chalcopyrite CuBSe2 (I-42d) by r²SCAN → volume 16.9 Å3/atom
La3ThSi8 (P-4m2) by r²SCAN → volume 21.4 Å3/atom
mercurous tungstate (C2/c) by r²SCANh → volume 16.3 Å3/atom
Hg3V2O6 (C2/m) by r²SCAN → volume 16.7 Å3/atom